PBEsol+D3(BJ) gives Zn2Hg5CdS4Se4 (Amm2) (remark: doubtful: it includes the strain energy of another functional's geometry) a mixing energy relative to Cd3ZnS2Se2 and Hg3ZnS2Se2 in the Pmm2 structure of 0.609 meV/atom.